Compound, Space group, System, Theory, Remark, Result
amorphous SiOₓ with x = 1.5 (modelled as Si44O66), -, "reaction Si-Si + H2O → Si-OH + H-Si of one molecule with one Si-Si bond, at one 2.31 Å bond picked as typical, with the attacked Si bonded to 1 O and 3 Si, and the leaving Si to 3 O and 1 Si at angles of 105°, 111° and 116° to the bond", r2SCAN+rVV10, this method missed its lab check on reaction energies; the glass is a bond-switching model, energy of the product minus that of the free molecule plus the empty glass -0.36 eV
the reaction SiBr2I2* → SiBrI2* + Br* on Si-terminated tetragonal MoSi2(112), -, -, harmonic transition-state theory on RPBE//rev-vdW-DF2, "the barrier may be far too high, as the path may not begin at the reactant's lowest pose; the saddle is mainly another motion than the bond's breaking", "log10 of the reverse rate constant in s⁻¹ at 300 °C, per site at unit coverages -3.0; log10 of the reactive sticking coefficient at 300 °C -9.3"
clean (110) surface of NiAl, -, "Si atom (bonded to 4 I) of intact adsorbed SiI4, 1.08 nm⁻² coverage", r2SCAN ΔSCF on r2SCAN+rVV10 geometries, "not checked against measurements; at best metastable, as a reacted form is lower; a charge-transfer final state, so the main line may lie higher", "Si 2p3/2 CLS relative to Si coordinated to 4 I in an isolated SiI₄ molecule, with the pre-adsorption surface work function added -2.69 eV; Si 2p3/2 binding-energy shift due to final-state effects, relative to silicon bonded to 4 iodine atoms in gaseous SiI₄, after adding the work function of the surface without adsorbates -2.85 eV"
"gas-phase electron–MoF₅(NH₂) collision process yielding the MoF₄(NH₂)⁺ fragment ion, a neutral F atom and 2 free electrons", -, -, r2SCAN-D4//ωB97X-D3(BJ), not checked against measurements, 0 K thermochemical limit for the reaction 12.73 eV
ZnSe (zinc selenide), "F4̄3m, #216", "Ag_Zn at the (111) intrinsic stacking fault, in the q = -1 charge state", PBEsol on r2SCAN geometries, not checked against measurements, "dopant segregation energy at the site closest to the fault plane, taken from the side of the polar fault with the lower dopant energy, negative values meaning segregation is favored 0.003 eV; dopant segregation energy at the most favorable site near the fault, taken from the side of the polar fault with the lower dopant energy, negative values meaning segregation is favored -0.005 eV"
pristine β-Si₃N₄(101̄0), -, "etch step SF4(g) → F (on 1 Si) + SF3 (on 2 N), with the surface's N-Si and N-Si parted (SF4 breaking its S-F bond), periodic slab with a lateral area of 1.32 nm²", HSE06-D3(BJ)//r2SCAN+rVV10, -, "calculated HOMO–LUMO gap of the thin slab before the step, including surface states 2.74 eV; highest occupied orbital energy of the initial slab on the absolute vacuum scale -5.70 eV; slab conduction band minimum (CBM) including surface states, relative to vacuum, before reaction -2.96 eV; calculated thin-slab energy gap with the products still on the surface, taking surface states into account 3.01 eV"
bare TiN(100) slab, -, "inhibitor layer of diethyl disulfide (bound by Et2S2 → 2 C2H5S*), lateral cell area: 1.78 nm²", optB88-vdW//r2SCAN+rVV10, r2SCAN+rVV10 missed its lab check on layers' densities and losses; its electronic state is in doubt, incremental reaction energy per molecule from 2.2 to 2.8 molecules per nm² -2.45 eV; incremental reaction energy per molecule from 2.8 to 3.4 molecules per nm² -0.56 eV
"I-transfer step from adsorbed SiI₂CH₃ to the Cu(111) surface, SiI₂CH₃* → SiICH₃* + I*", -, -, rev-vdW-DF2, not checked against measurements, reaction energy for separately adsorbed reactants and products 0.64 eV
"GaN (wurtzite), Zn content 16.7% and Nb content 8.33% of cation sites", -, "fully relaxed, single Ga₃₆Zn₈Nb₄N₄₈ SQS, single domain", r2SCAN+rVV10, not checked against measurements, "piezoelectric modulus e33 0.92 C/m2; piezoelectric modulus e31 -0.37 C/m2; piezoelectric modulus e15 -0.25 C/m2; effective piezoelectric stress coefficient e31,f of a clamped film -0.65 C/m2"
bare a-InGaZnO₄, -, "N atom (in C2H6N; bonded to 2 C, and to Ga of the surface) of reacted ZrCp(NMe2)3 (split into C9H17N2Zr (on O and Zn) and C2H6N (on Ga)), 0.86 nm⁻² coverage", HSE06 ΔSCF on r2SCAN+rVV10 geometries, "its lab check passed, but had no case like this; one small patch, and a learned potential made the glass; other products may be lower", BE(N 1s) relative to E_vac of the surface prior to adsorption (single-line experimental calibration) 403.89 eV
free-standing (110)-cut membrane of rutile-structured TiO₂ (P42/mnm) comprising 4 cationic layers, -, "double-sided adsorption, 1 NH₃ per side per (2×1) cell of 38 Å²", r2SCAN+rVV10, not checked against measurements, "avg. M–NH₃ bond length (surface NH₃, bound to 1 cation) 2.27 angstrom; average Bader charge per surface NH₃ with 1 cation neighbor 0.10 e; average bond length of 2-fold coordinated surface O 1.84 angstrom; mean Bader charge of 2-coordinate oxygen at the surface -1.08 e; average bond length of 3-fold coordinated surface O 1.97 angstrom; mean Bader charge of 3-coordinate oxygen at the surface -1.21 e"
*CHCHCHC → *CHCHCC + *H on CoSi₂(111) (Si-terminated), -, -, RPBE//rev-vdW-DF2, not checked against measurements, reaction energy for separately adsorbed reactants and products 0.63 eV
amorphous In-Ga-Zn oxide (In:Ga:Zn = 1:1:2), -, "O atom (bonded to 2 In, 1 Ga and 1 Zn; 3.64 Å from the defect) at interstitial H (charge -1; as H on metal; nearest metals Zn at 1.8 Å, In at 1.9 Å, Zn at 2.9 Å, Ga at 3.0 Å and Zn at 3.2 Å)", LAK on r2SCAN geometries, such values missed their lab check; a learned potential made the glass; usually not the lowest form at this charge, ¹⁷O quadrupole coupling C_Q (eQV_zz/h) 2.53 MHz
amorphous In-Ga-Zn oxide (In:Ga:Zn = 2:1:1), -, "O atom (bonded to 3 In and 1 Zn; 3.16 Å from the defect) at an O vacancy holding one H (charge +1; as H on metal; the missing O was bonded to 1 In and 2 Ga; nearest metals Ga at 1.8 Å, In at 2.0 Å, Ga at 2.7 Å, Zn at 3.2 Å and In at 3.3 Å)", r2SCAN, such values missed their lab check; a learned potential made the glass, ¹⁷O quadrupole coupling C_Q (eQV_zz/h) 2.56 MHz; quadrupole asymmetry parameter η 0.87
amorphous indium-tin-zinc oxide with a cation ratio of In:Sn:Zn = 4:1:1, -, -, HISS, a learned potential made the glass; not checked against measurements; larger cells give narrower gaps, calculated band gap including tail states 2.87 eV
sinoite (disilicon dinitride oxide), -, "Si vacancy, total spin moment of 0 μB in the 0 charge state and 1 μB in the -1 charge state, with a metastable structure in the -1 charge state", r2SCAN, one charge is never the lowest (negative U); this method missed its lab check, (0/-) CTL above the VBM 2.57 eV; (0/-) CTL below the CBM 3.06 eV